First-principles data

formula	symmetry	case	method	remark	result
a-InGaZnO4	-	O atom (bonded to 1 In, 2 Ga and 1 Zn; 2.87 Å from the defect) at an O vacancy (charge 0; the missing O was bonded to 1 Ga and 3 Zn; nearest metals Ga at 1.5 Å, Zn at 1.5 Å, Zn at 2.6 Å, Zn at 2.7 Å and Ga at 3.6 Å)	LAK on r2SCAN geometries	such values missed their lab check; a learned potential made the glass	NQCC C_Q for ¹⁷O 3.53 MHz
clean Pt(111)	-	reaction [C4H9S]* + Ru(tmm)(CO)3 → [C4H9S]Ru(tmm)(CO)2* + CO (Ru(tmm)(CO)3 = tricarbonyl(trimethylenemethane)ruthenium) at a full inhibitor layer of butanethiol (bound by BuSH → C4H9S* + ½ H2; 5.4 per nm²), less one molecule per cell,, 1.67 nm² supercell	optB88-vdW//r2SCAN+rVV10	not checked against measurements	net reaction energy with reactants and products at infinite separation 1.59 eV
isolated neutral Na–Cd atom pair	-	most stable electronic state found within the spin-unrestricted approach	scalar-relativistic r2SCAN	-	net number of unpaired spins at a separation of 1.1 Å 1; net number of unpaired spins at a separation of 1.2 Å 1; net number of unpaired spins at a separation of 1.3 Å 1; net number of unpaired spins at a separation of 1.4 Å 1; net number of unpaired spins at a separation of 1.5 Å 1; net number of unpaired spins at a separation of 1.6 Å 1
the aqueous reaction H2O2 + Ge(SiH3)(OSiH3)3 → H2O + Ge(OSiH3)4	-	undissociated molecules at 1 mol/L in pure water, no explicit solvent	r2SCAN-D4/SMD//B3LYP-D4	checked against only a few measurements	change in Gibbs energy on reaction at 25 °C -426.0 kJ mol⁻¹
amorphous In-Zn oxide (In:Zn = 1:3)	-	In atom (bonded to 6 O; to 5 O without the defect; 3.31 Å from the defect) at an O vacancy holding one H (charge -1; as H on metal; the missing O was bonded to 4 Zn; nearest metals Zn at 1.3 Å, Zn at 1.7 Å, Zn at 1.7 Å, Zn at 2.8 Å and In at 3.3 Å)	HSE06 on r2SCAN geometries	such values missed their lab check, which had only other elements; a learned potential made the glass; it may ionize in a larger cell; metals trap two of the electrons, and in HSE06 such forms are almost never as stable as charge +1; includes a lasting rearrangement of the glass	¹¹⁵In NMR quadrupolar coupling parameter C_Q 146 MHz
wurtzite AlN	P63mc	interstitial W, neutral, 1e20 defects/cm³	PBEsol (partly with r2SCAN force constants) + T-matrix and Boltzmann transport	the same calculation in r2SCAN missed its lab check; from a small supercell, whose images affect the defect strongly	average phonon-defect scattering rate at 2 THz due to force-constant changes only 0.29 ns⁻¹; average phonon-defect scattering rate at 3 THz due to force-constant changes only 1.6 ns⁻¹; average phonon-defect scattering rate at 4 THz due to force-constant changes only 5.9 ns⁻¹; average phonon-defect scattering rate at 6 THz due to force-constant changes only 150 ns⁻¹; average phonon-defect scattering rate at 8 THz due to force-constant changes only 190 ns⁻¹; average phonon-defect scattering rate at 12 THz due to force-constant changes only 280 ns⁻¹
amorphous Si3N4 with surface densities of 4.3 NH2 and 4.3 NH per nm²	-	reaction [C5H9O2]* + Ru(EtCp)2 → EtCp* + [C5H9O2]Ru(EtCp) (Ru(EtCp)2 = bis(ethylcyclopentadienyl)ruthenium) at a full inhibitor layer of pivalic acid (bound by tBuCOOH + NH2* → C5H9O2* + NH3; 3.4 per nm²), less one molecule per cell,, 1.16 nm² supercell	r2SCAN+rVV10	not checked against measurements; from a constrained structure, not a true saddle; its edge-sharing tetrahedra may be unusually reactive; one patch of a glass that a learned potential made; the slab has a lower form	transition-state energy referenced to the reactants at infinite separation 5.54 eV; transition-state energy relative to the adsorbed state 6.38 eV
hafnon (HfSiO4)	-	N–H complex (N_{O}–H_{i}), charge 0, C1 symmetry, local vibrational mode: the 3rd highest of 3, a bend or wag of H across its bond to N, in a phonon gap	HSE06 at r2SCAN's lattice	its lab check passed, but had no case like this	harm. freq. 801 cm-1
CH3CH2CH2CH adsorbate on the aluminum-terminated (001) face of θ-CuAl2	-	-	optB88-vdW//rev-vdW-DF2	the same calculation in rev-vdW-DF2 missed its lab check	E_form using CH4 gas and H2 gas as references 2.02 eV
nickel silicide NiSi	Pmmn	r2SCAN-relaxed structure, a < b < c	r²SCAN	-	ballistic conductance per unit area across the (111) plane 0.543 ×10¹⁵ S/m²
bond scission of adsorbed CHCHC that gives CHC* and CH* on Si-terminated WSi2(112) with the tetragonal crystal structure	-	-	harmonic transition-state theory on r2SCAN+rVV10//rev-vdW-DF2	the same calculation in rev-vdW-DF2 missed its lab check on barriers; a much lower path may exist	base-10 logarithm of the forward reaction rate constant in s⁻¹ at 200 °C -11.9; base-10 logarithm of the forward reaction rate constant in s⁻¹ at 300 °C -7.5; base-10 logarithm of the forward reaction rate constant in s⁻¹ at 400 °C -4.5
gas-phase dissociative ionization e⁻ + SiI(NMe2)2 → SiI(NMe2)⁺ + NMe2 + 2 e⁻	-	-	ωB97M-V//ωB97X-D3(BJ)	not checked against measurements	minimum energy thermochemically required for the reaction at 0 K 10.20 eV
SiHMe3 adsorbed on dried amorphous SiO2, with strained, exposed Si and 1.4 free OH per nm²	-	coverage 0.69 per nm², reacted: split into SiC3H9 (on O) and H (on Si), 1 Si-H bond opened	r2SCAN+rVV10	this method missed its lab check; one small patch, and a learned potential made the glass; the surface is metastable, as it has a lower form; other products may be lower	reactive adsorption energy from the gas (negative if exothermic) -3.16 eV
TiN(100) slab, initially bare, with F surface coverage of 22.4 atoms per square nanometre	-	reaction F(g) → F(surface), 0.71 nm² surface cell	RPBE//r2SCAN+rVV10	not checked against measurements; a rebuilt layer, which a real surface needn't reach; the slab may be too thin	average reaction energy from zero to this coverage -4.51 eV
reaction Si2H6* → 2 SiH3* on Si-terminated tetragonal MoSi2(112) precovered with 12.1 O per nm²	-	surface cell area 1.24 nm²	r2SCAN+rVV10//rev-vdW-DF2	not checked against measurements; the surface itself rearranges; the layer has a lower arrangement that the search missed; may include a further rebuilding of the surface	Δ_rE for separately adsorbed species -0.25 eV
splitting of a free BOCl2 molecule into neutral BOCl and Cl fragments	-	-	B2GP-PLYP-D3(BJ)//ωB97X-D3(BJ)	not checked against measurements	D_0 0.94 eV
gas-phase reaction TiCl3(dmp) → TiCl3 + dmp	-	dmp: 3-dimethylaminopropyl	CCSD(T)//PBE0-D3(BJ)	not checked against measurements	bond dissociation enthalpy, ΔH_298 294.0 kJ mol⁻¹
gas-phase dissociative electron attachment e⁻ + AlH2Ph → AlH2⁻ + Ph	-	-	r2SCAN-D4//ωB97X-D3(BJ)	not checked against measurements	minimum energy thermochemically required for the reaction at 0 K 2.73 eV
reaction Hf(N(CH3)2)(Cp)* → Hf(Cp)* + N(CH3)2* on Si-terminated HfSi(210) (axes b < c < a)	-	-	rev-vdW-DF2	this method puts whole depositions too far uphill	Δ_rE for separately adsorbed species 1.02 eV
ScAl7N8	Cm	Ru on Al's site, an ordered alloy, on the 2a site with 4 N neighbours at a mean 1.91 Å	DD-RSH-CAM	-	nearest-neighbor Ru-N distance (charge state 0) 2.00 angstrom; off-centre displacement of the Ru atom at charge 0 0.33 angstrom; nearest-neighbor Ru-N distance (charge state -1) 2.12 angstrom; off-centre displacement of the Ru atom at charge -1 0.08 angstrom; nearest-neighbor Ru-N distance (charge state -2) 2.24 angstrom; off-centre displacement of the Ru atom at charge -2 0.25 angstrom
gas-phase reaction Fe(iPr-amd)2 → Fe(iPr-amd) + iPr-amd	-	iPr-amd: N,N'-diisopropylacetamidinato	PBE0-D3(BJ)	-	shortest Fe-N bond length to the leaving ligand in the reactant 2.032 angstrom; longest Fe-N bond length to the leaving ligand in the reactant 2.037 angstrom; overall Wiberg-Mayer bond order between the leaving ligand and the rest of the complex 0.70; atoms-in-molecules (AIM) charge on the leaving ligand in the reactant -0.65 e; non-ZPE-corrected dissociation energy to fragments in their unrelaxed geometries 444 kJ mol⁻¹
Gd-substituted wurtzite GaN (16.7% cation-site substitution)	-	(0001) film, biaxial strain ε = +1%, one Ga40Gd8N48 quasirandom cell, no domain walls	r²SCAN	not checked against measurements	elastic stiffness constant C11 270 GPa; elastic stiffness constant C12 117 GPa; elastic stiffness constant C13 104 GPa; elastic stiffness constant C33 273 GPa; elastic stiffness constant C44 78 GPa
lead zirconium titanium oxide Pb2ZrTiO6	R3m	F in an interstitial position	HSE06	-	nearest-neighbor F-Ti distance (charge state -1) 2.17 angstrom
the aqueous cleavage of the Ga-P bond of Ga(OH)2(H2O)-PH2 (a cluster model of GaP) by OH⁻	-	1 further explicit water, etchant at 1 mol/L, hydrolysis	ωB97M-V/SMD//B3LYP-D4	this method missed its lab check; includes the metal's uptake of water; the metal may hold too few waters; with so few waters the separated reactants lie too high, so the etchant seems too reactive	relative electronic energy of the pre-reactive complex (separated reactants set to zero) -127.9 kJ mol⁻¹; electronic energy of the first transition state relative to the separated reactants (Ga-O forms and Ga-P breaks) -30.8 kJ/mol; electronic energy of the intermediate relative to the separated reactants (with the bond broken and no new group other than water on the metal) -44.0 kJ/mol; electronic energy of TS2 (H transfer) relative to the separated reactants -40.9 kJ mol⁻¹; ΔE_el(separated reactants → product complex) -122.3 kJ mol⁻¹